Formula  Symmetry  Method  Result
ordered GeTe0.875Se0.125  R3m  r2SCAN+rVV10  elastic constant (C11) 98.5 GPa; elastic constant (C12) 20.3 GPa; elastic constant (C13) 21.5 GPa; elastic constant (C33) 38.4 GPa; elastic constant (C44) 34.3 GPa; elastic constant (C14) -20.7 GPa
ZrCoSn  P-62m  r2SCAN  elastic constant (C11) 243 GPa; elastic constant (C12) 78.6 GPa; elastic constant (C13) 111 GPa; elastic constant (C33) 183 GPa; elastic constant (C44) 103 GPa